- Si(111) with an on-top H monolayer (one per top Si) in which Br replaces H at an areal density of 7.8 nm⁻², recoil ejection of SiBr from the surface, single trajectory, recoil energy 16.16 eV, whole SiBr group kicked along the outward surface normal, 3 Si–Si bonds to the surface, group's Si atom 2.23 Å below the topmost atom, 1.15 nm² cell, 0 K: r²SCAN molecular dynamics force on SiBr at 9.69 fs (positive back toward the surface) 3.10 eV/Å, force on SiBr at 19.92 fs (positive back toward the surface) 4.36 eV/Å, force on SiBr at 30.5 fs (positive back toward the surface) 3.79 eV/Å, force on SiBr at 41.6 fs (positive back toward the surface) 2.43 eV/Å, force on SiBr at 55.24 fs (positive back toward the surface) 1.70 eV/Å, force on SiBr at 67.69 fs (positive back toward the surface) 1.61 eV/Å